First-principles data

With ωB97X-D3(BJ), we obtain for the gas-phase abstraction Ru(C2H5)Cp(CO)2 + NH2 → Ru(CH3CH)Cp(CO)2 + NH3 a S(TS) − S(separated reactants) at 298 K and 1 bar on the doublet spin surface of -141.2 J/(mol K) and a ZPE contribution to ΔH‡ relative to the separated reactants on the doublet surface of -2.8 kJ/mol.

With ωB97X-D3(BJ), we obtain for the gas-phase reaction MoF6 + C6H5OH → Mo(OC6H5)F5 + HF (second reactant: a molecular model of a phenolic hydroxyl; surface modeled: an oxidised carbon mask, or a resist) a ΔS‡ (298 K, 1 bar, singlet path, vs. separated reactants) of -177.4 J/(mol K) and a change in zero-point energy on going from the free reactants to the singlet transition state of -1.9 kJ/mol.

With ωB97X-D3(BJ), we obtain for the bimolecular gas-phase exchange In(CH3)3 + SiH2Cl2 → InH(CH3)2 + SiHCl2CH3 a ΔS‡ (298 K, 1 bar, singlet path, vs. separated reactants) of -195.7 J/(mol K) and a change in zero-point energy on going from the free reactants to the singlet transition state of 8.5 kJ/mol.

Calculations on the gas-phase abstraction Ru(EtCp)(dmpd) + CH3 → Ru(cyclo[C(CH2CH2)CHCHCHCH])(dmpd) + CH4 (dmpd: 2,4-dimethylpentadienyl) with ωB97X-D3(BJ) yield a S(TS) − S(separated reactants) at 298 K and 1 bar on the doublet spin surface of -145.2 J/(mol K) and a ZPE contribution to ΔH‡ relative to the separated reactants on the doublet surface of -3.1 kJ/mol.

With ωB97X-D3(BJ), we obtain for the gas-phase abstraction Rh(cod)Cp + OH → Rh(cyclo[CH2CH2CHCHCH2CHCHCH])Cp + H2O (cod: 1,5-cyclooctadiene) a S(TS) − S(separated reactants) at 298 K and 1 bar on the doublet spin surface of -145.0 J/(mol K) and a ZPE contribution to ΔH‡ relative to the separated reactants on the doublet surface of -4.7 kJ/mol.

With ωB97X-D3(BJ), we obtain for the gas-phase reaction SiCl(CH3)3 + cyclo[OSiH2OSiH2OSiH2] → Si(CH3)3(OSiH2OSiH2OSiH2Cl) (second reactant: a molecular model of a siloxane ring of three Si; surface modeled: silica) a ΔS‡ (298 K, 1 bar, singlet path, vs. separated reactants) of -181.8 J/(mol K) and a change in zero-point energy on going from the free reactants to the singlet transition state of 5.7 kJ/mol.

Calculations on the gas-phase reaction Si(OCH3)3(CH2CH2CH3) + B(OH)(OSiH3)2 → Si(OCH3)2(CH2CH2CH3)(OB(OSiH3)2) + CH3OH (second reactant: a molecular model of boron's hydroxyl; surface modeled: silica) with ωB97X-D3(BJ) yield a ΔS‡ (298 K, 1 bar, singlet path, vs. separated reactants) of -209.0 J/(mol K) and a change in zero-point energy on going from the free reactants to the singlet transition state of -0.2 kJ/mol.

With ωB97X-D3(BJ), we obtain for the gas-phase abstraction Pt(CH3)2(cod) + CH3 → Pt(cyclo[CH2CH2CHCHCH2CHCHCH])(CH3)2 + CH4 (cod: 1,5-cyclooctadiene) a S(TS) − S(separated reactants) at 298 K and 1 bar on the doublet spin surface of -128.2 J/(mol K) and a ZPE contribution to ΔH‡ relative to the separated reactants on the doublet surface of -3.6 kJ/mol.

Calculations on the abstraction SiH4(g) + H(g) → SiH3(g) + H2(g) with ωB97X-D3(BJ) yield a S(TS) − S(separated reactants) at 298 K and 1 bar on the doublet spin surface of -77.2 J/(mol K) and a ZPE contribution to ΔH‡ relative to the separated reactants on the doublet surface of -3.2 kJ/mol.

With ωB97X-D3(BJ), we obtain for AlH(CH3)2 + Si2Cl6 → Al(SiCl3)(CH3)2 + SiHCl3 (silylation, gas phase) a ΔS‡ (298 K, 1 bar, singlet path, vs. separated reactants) of -183.3 J/(mol K) and a change in zero-point energy on going from the free reactants to the singlet transition state of 10.0 kJ/mol.

Calculations on the gas-phase reaction NH3 + cyclo[CH2SiH2CH2SiH2] → CH3SiH2CH2SiH2NH2 (second reactant: a molecular model of a carbosilane ring of two Si; surface modeled: a low-k organosilicate) with ωB97X-D3(BJ) yield a ΔS‡ (298 K, 1 bar, singlet path, vs. separated reactants) of -144.7 J/(mol K) and a change in zero-point energy on going from the free reactants to the singlet transition state of 4.9 kJ/mol.

Calculations on the gas-phase protolysis TiI4 + HCOOH → Ti(HCOO)I3 + HI with ωB97X-D3(BJ) yield a ΔS‡ (298 K, 1 bar, singlet path, vs. separated reactants) of -150.2 J/(mol K) and a change in zero-point energy on going from the free reactants to the singlet transition state of -12.3 kJ/mol.

With ωB97X-D3(BJ) (ωB97X-V for some structures), we obtain for MoCl4 + SiHCl3 → Mo(SiCl3)Cl3 + HCl (silylation, gas phase) an entropy of activation at 298 K and 1 bar relative to the separated reactants on the triplet path of -158.3 J/(mol K) and a ΔE_ZPE (triplet TS minus separated reactants) of -6.9 kJ/mol.

With ωB97X-D3(BJ), we obtain for the gas-phase abstraction Ir(acac)(cod) + H → Ir(CH3C(O)CHC(CH2)O)(cod) + H2 (acac: acetylacetonate, cod: 1,5-cyclooctadiene) a S(TS) − S(separated reactants) at 298 K and 1 bar on the doublet spin surface of -94.6 J/(mol K) and a ZPE contribution to ΔH‡ relative to the separated reactants on the doublet surface of -6.6 kJ/mol.

Calculations on the gas-phase oxidative addition RhCl(PF3) + N2H4 → Rh(NH2)2Cl(PF3) with ωB97X-D3(BJ) yield an entropy of activation at 298 K and 1 bar relative to the separated reactants on the triplet path of -159.0 J/(mol K) and a ΔE_ZPE (triplet TS minus separated reactants) of -4.0 kJ/mol.

With ωB97X-D3(BJ), we obtain for MoCl4 + N2O → MoOCl4 + N2 (O transfer, gas phase) an entropy of activation at 298 K and 1 bar relative to the separated reactants on the triplet path of -130.2 J/(mol K) and a ΔE_ZPE (triplet TS minus separated reactants) of -7.7 kJ/mol.